[PBEsol] ordered In0.4Ga0.6P0.6Sb0.4 [R3m, rhombohedral]: enthalpy of formation = -0.1 eV/atom